Simulation summary

Task: estimate the N12 result for GaY$_{2}$La$_{3}$Se$_{4}$ [Cm, No. 8] (remark: doubtful: it includes the strain energy of another functional's geometry).
Answer: mixing energy relative to La$_{5}$GaSe$_{4}$ and Y$_{5}$GaSe$_{4}$ in the I4/m structure 16.49 meV per atom